Computed values

bare (0001)-oriented cobalt surface, surface Co atom (bonded to 9 Co, and to C of the adsorbate; 0.1 Å above the adsorbate-free surface's top heavy atom; one of 3 alike) beside the adsorbed product of the step Mo(CO)6 → Mo(CO)5* + CO*, surface concentration Γ = 1.19 nm⁻² by r2SCAN ΔSCF on r2SCAN+rVV10 geometries (remark: its lab check passed, but had no case like this; its calibration, in a metal, may not carry over; the product may have lower forms; about the mean of a spin-split line) → binding energy of the Co 2p3/2 photoemission line (zero at the Fermi level, calibrated using one measured line) 778.31 eV